First-principles data

B at the Σ7(321)[-111] symmetric tilt GB in bcc Mo, interstitial, 1.08 solute atoms/nm²; PBEsol + Landauer transport (remark: the same calculation in r2SCAN missed its lab check on pure metals' clean boundaries; may not be converged); increase in resistance-area product over the clean boundary: -0.003 fΩ m²; RA product: 0.736 fΩ m²; R̄: 47.6 %; Landauer–Büttiker conductance per unit area: 0.6465 ×10¹⁵ S/m²